At the DD-RSH-CAM + a hydrogenic model with r2SCAN's band mass level, Gd on Sn's site in α-SnO [P4/nmm] (remark: an unsure finite-size correction; the host's gap may be too wide; this method missed its lab check; 4f levels left out) shows a donor level (+1/0) above E$_v$ of 0.49 eV and a donor ionization energy (+1/0) of 0.01 eV.
According to HSE, hydrogen interstitial close to the amorphous Al$_2$O$_3$/amorphous In$_3$GaZn$_2$O$_8$ interface (distance to interface 2 = 0.5 Å, in a-Al$_2$O$_3$, CN(O) = 1 at q = +1, CN(In) = 1 and CN(Zn) = 1 at q = -1) (remark: one site in one model; a metastable level; this method missed its lab check) has an ε(0/-1) − E$_{VBM}$, a-In$_3$GaZn$_2$O$_8$ of 1.13 eV, a trap level (0/-1) below E$_C$ of a-In$_3$GaZn$_2$O$_8$ of 1.13 eV, an ε(0/-1) − E$_{VBM}$, a-Al$_2$O$_3$ of 1.62 eV and a trap level (0/-1) below E$_C$ of a-Al$_2$O$_3$ of 3.82 eV.
According to r2SCAN-D4/SMD//B3LYP-D4, the neutral aqueous hydrolysis of SiHF$_2$-H at the Si–H bond (neat H₂O, associative path, 3 added explicit H₂O) (remark: this method missed its lab check; a structure keeps a stray imaginary mode) has a free energy of the adduct intermediate relative to the isolated reactants at 25 °C of 14.0 kJ/mol.
According to LAK on r2SCAN geometries, an O atom (bonded to 1 In and 2 Zn; 3.42 Å from the defect) at interstitial H (charge +1; as a hydroxyl; nearest metals Zn at 2.5 Å, Zn at 2.6 Å, In at 2.7 Å, In at 2.8 Å and Ga at 2.9 Å) in amorphous mixed oxide of indium, gallium and zinc in the atomic proportions 1:1:2 (remark: such values missed their lab check; a learned potential made the glass; includes a lasting rearrangement of the glass) has a C_Q(¹⁷O) of -2.12 MHz.
At the r²SCAN level, an extra Cl atom in amorphous TaN (mean over cells, without zero-point energy) (remark: not checked against measurements; a most stable site has a host atom moved to another place, and a lower one may have been missed; the glass itself settled at a site, which makes this unsure; a learned potential made the glass) shows a solution energy E$_{sol}$ at the lowest-energy site (per atom, referenced to Cl$_2$ gas) of -0.73 eV.
At the PBE0-D3(BJ)//ωB97X-D3(BJ) level, the gas-phase dissociative electron attachment e⁻ + CuCl(NCMe) → Cu(NCMe)⁻ (as loosely held pieces) + Cl (NCMe: acetonitrile) (remark: not checked against measurements) shows an E$_{th}$ (thermochemical, 0 K) of 3.87 eV.
At the detailed balance with unit sticking on optB88-vdW//rev-vdW-DF2 level, NiCp(NO) adsorbed on Ni/Si-terminated NiSi(010) (axes b < a < c) (remark: the same calculation in rev-vdW-DF2 missed its lab check on binding energies) shows a log₁₀ of the desorption rate coefficient in s⁻¹ at 200 °C of -13.3, a log₁₀ of the desorption rate coefficient in s⁻¹ at 300 °C of -8.0 and a log₁₀ of the desorption rate coefficient in s⁻¹ at 400 °C of -4.3.
At the HSE level, Y+Nb co-substituted ZrO$_2$ with the tetragonal P42/nmc structure (cation-site fractions: 6.25% Y, 6.25% Nb) (zero stress, one Zr$_{28}$Y$_2$Nb$_2$O$_{64}$ special quasirandom structure (SQS)) (remark: not checked against measurements) shows a calculated E$_{gap}$ (counting any defect levels) of 4.99 eV.
At the r²SCAN level, tungsten on an iridium site at a coherent twin boundary (CTB) on (111) in cubic Ir [Fm$\bar{3}$m] (remark: not checked against measurements; the reference site may not be converged) shows a segregation energy at the site closest to the fault plane (negative = bound) of -0.110 eV and a minimum segregation energy among sites near the fault, negative if attractive of -0.139 eV.
According to ωB97X-D3(BJ), gaseous IrCl⁺ (quartet, cation of: iridium monochloride) has a Hirshfeld atomic charge of Ir of 0.87 e, a Hirshfeld atomic charge of Cl of 0.13 e, a Hirshfeld spin population on the Ir atom of 2.59 and a Hirshfeld spin population on the Cl atom of 0.41.
According to LC-ωPBE-D3(BJ)/SMD//B3LYP-D4 with no outer waters, the aqueous conversion of [RuO2(OH)(H2O)2]⁺ (trigonal bipyramidal, singlet) to [RuO(OH)3(H2O)2]⁺ (octahedral, singlet) (balanced with H2O(l)) (remark: not checked against measurements; a closed shell was kept, though an open one is lower) has a Gibbs energy change under standard-state conditions at 25 °C of 23.2 kJ/mol.
At the HSE06-D3(BJ)//r2SCAN+rVV10 level, the reaction N-H* + Hf(MeCp)2Me(OMe) → N-Hf(MeCp)2(OMe)* + CH4 (Hf(MeCp)2Me(OMe) = methoxo(methyl)bis(methylcyclopentadienyl)hafnium) at a full inhibitor layer of acetylacetone (enol) (bound by Hacac + NH2* → C5H7O2* + NH3; 3.4 per nm²), less one molecule per cell, on NH$_2$/NH-terminated amorphous Si$_3$N$_4$ (4.3 NH$_2$/nm², 4.3 NH/nm²) (A = 1.16 nm² per cell) (remark: not checked against measurements; an unconfirmed saddle; its edge-sharing tetrahedra may be unusually reactive; one patch of a glass that a learned potential made; the slab has a lower form) shows a transition-state energy relative to the separated reactants of 1.49 eV, an activation barrier from the adsorbed state of 2.43 eV and a change in transition-state energy on inhibition, inhibited minus uninhibited, most favourable site on each surface of 1.57 eV.
At the CCSD(T)//ωB97X-D3(BJ) level, the gas-phase dissociative electron attachment e⁻ + nOctSH → CH3CH2CH2CH2CH2CH2CH2CH2S + H⁻ (parent molecule: 1-octanethiol) (remark: not checked against measurements) shows an E$_{th}$ (thermochemical, 0 K) of 2.94 eV.
At the ωB97M-V/SMD//B3LYP-D4 level, the first transition state for Y–O bond cleavage in YF$_2$(H$_2$O)-OY(OH)$_2$(H$_2$O) (Y$_2$O$_3$ cluster model) by HF in water (3 further explicit waters, etchant at 1 mol/L, a path on which the metal first binds the new group; at this point: Y-F forms) shows a Wiberg bond order (WBO) of the yttrium–oxygen bond to the leaving group of 0.45, an IAO charge on the central Y atom of 1.54 e, an intrinsic atomic orbital (IAO) charge of the departing oxygen of -0.84 e and a Wiberg bond index (WBI) for the incipient Y–F bond of 0.10.
At the r2SCAN+rVV10 level, a GaS/CuInP$_2$S$_6$ heterostructure (monolayer on polar monolayer) (cells: √3×√3 on 1×1, rotation: 30°, strained to fit: polar layer, its dipole: away from GaS, its contact side: without Cu) (remark: not checked against measurements) shows a valence band offset (VBO) of GaS measured upward from the polar layer's valence band edge of 0.180 eV, an E$_V$ − E$_{vac}$ for GaS (E$_{vac}$ taken beneath the polar layer) of -5.925 eV, a ΔE$_C$ (GaS − polar layer) of 0.986 eV and a vacuum-aligned CBM of GaS (vacuum reference below the polar layer) of -3.214 eV.
At the r²SCAN level, a neutral Si-site vacancy (VSi) in cubic CoSi [P2$_1$3] (μ_Si taken from the elemental phase) (remark: not checked against measurements) shows a formation energy of 2.75 eV.
At the CCSD(T)//PBE0-D3(BJ) level, the gas-phase reaction Si(NMe2)3(OCH2CF3) → Si(NMe2)3 + OCH2CF3 (remark: not checked against measurements) shows a bond dissociation enthalpy at 298 K of 527.2 kJ/mol.
At the transition-state theory on HSE06-D3(BJ)//r2SCAN+rVV10 level, the reaction Ru(dmpd)2 → C14H21Ru* + H* (by C-H scission; Ru(dmpd)2 = bis(2,4-dimethylpentadienyl)ruthenium) on Cu$_2$O(100) with 5.6 bridging OH/nm² (model of native copper oxide) (10 Pa gas pressure, 1.43 nm² cell) (remark: r2SCAN+rVV10 missed its lab check on sticking probabilities; a by-product's leaving isn't counted; the product can fall back, so it assumes a further step that takes 1 s; with estimated vibrations) shows a log10(net TOF / s⁻¹) at 150 °C, without competing reactions of -17.0, a log10(net TOF / s⁻¹) at 250 °C, without competing reactions of -16.4, a log10(net TOF / s⁻¹) at 350 °C, without competing reactions of -16.0 and a log10(net TOF / s⁻¹) at 450 °C, without competing reactions of -15.7.
According to ωB97M-V//ωB97X-D3(BJ), the gas-phase reaction RuO4 + Si(CH3)(OSiH3)3 → RuO3(OSi(OSiH3)3)(CH3) (second reactant: a molecular model of a methyl; surface modeled: a low-k organosilicate) (remark: not checked against measurements; a species has a lower, rearranged form) has a Δ$_r$H(298 K) of -29.6 kJ/mol, a reaction Gibbs free energy (T = 100 °C, p = 1 bar) of 33.6 kJ/mol, a reaction Gibbs free energy (T = 200 °C, p = 1 bar) of 50.9 kJ/mol, a reaction Gibbs free energy (T = 300 °C, p = 1 bar) of 68.1 kJ/mol and a reaction Gibbs free energy (T = 400 °C, p = 1 bar) of 85.1 kJ/mol.
At the LAK on r2SCAN geometries level, an O atom (bonded to 1 In and 2 Zn; 2.89 Å from the defect) at an O vacancy holding two H (charge +2; as one H on metal and a hydroxyl; the missing O was bonded to 4 In; nearest metals In at 2.0 Å, In at 2.1 Å, In at 2.4 Å, In at 2.6 Å and In at 3.5 Å) in non-crystalline In-Zn oxide of metal composition In:Zn = 1:1 (remark: such values missed their lab check; a learned potential made the glass) shows a C_Q(¹⁷O) of 3.68 MHz.
According to RPBE on rescaled r2SCAN geometries, a freestanding 0.94 nm thick membrane with (111) surface orientation, made of cubic ScAl$_3$ [Pm$\bar{3}$m] (d = 4 ML, current parallel to [1$\bar{2}$1], T = 300 K) (remark: not checked against measurements) has a ballistic conductance divided by width (G$_b$/W) of 6.15 G₀/nm, a ballistic conductance per unit area of 0.499 ×10¹⁵ S/m², a ballistic conductance per unit area relative to bulk of 0.897 and a conductivity relative to bulk at the same constant relaxation time of 0.443.
At the GGA-PBEsol level, O interstitial in an amorphous HfO$_2$ stack between TaN(001) electrodes with 4.8 nm⁻² excess O (1.9 Å from the outermost atomic plane of the electrode at interface 2, 8.0×10¹³ cm⁻²) (remark: one site in one model) shows a defect-to-electrode electron transfer (Bader charge analysis) of -1.07 and a Bader charge of the O atom of -1.21 e.
At the HSE level, Ga in an interstitial position ($\mathrm{Ga_{i}}$) in monoclinic ZrO$_2$ [P2$_1$/c] (lowest-energy structure on the migration pathway) (remark: a rival form or path lies close; not checked against measurements) shows a lowest diagonal component of the elastic dipole tensor in its principal axes, for charge state +3 and a Fermi level at the valence band edge (positive if it swells the crystal) of 0.8 eV, a median eigenvalue of P$_{ij}$ for q = +3 and E$_F$ = E$_v$ (positive = lattice expansion) of 14.6 eV and a P$_{max}$(q = +3, E$_F$ = E$_{VBM}$), largest eigenvalue of the elastic dipole tensor (positive = expansion) of 21.6 eV.
According to HSE06 on r2SCAN geometries, an In atom (bonded to 5 O; 2.43 Å from the defect) at interstitial H (charge -1; as a hydroxyl; nearest metals Zn at 2.4 Å, In at 2.4 Å, In at 2.8 Å, Zn at 3.0 Å and In at 3.0 Å) in non-crystalline In-Zn oxide of metal composition In:Zn = 1:2 (remark: such values missed their lab check, which had only other elements; a learned potential made the glass; it may ionize in a larger cell; metals trap two of the electrons, and in HSE06 such forms are almost never as stable as charge +1) has a nuclear quadrupole interaction constant C_Q(¹¹⁵In) of 244 MHz.